DFT results

- elemental silicon, Au<sub>Si</sub>-Al<sub>Si</sub> complex, charge -2, atom: Au with 3 Si at 2.36 Å and 1 Al at 2.47 Å, part of the defect: PBEsol ΔSCF on r2SCAN geometries (remark: such values missed their lab check, which had only other elements; the reference defect: the ground state's spin is unsure; one k-point can split like atoms by about 0.3 eV; the frozen core may make Au's shifts too large; less sure, as charge may have moved towards the hole) Au 4f core-level shift with respect to Au_Si in the -1 charge state -0.30 eV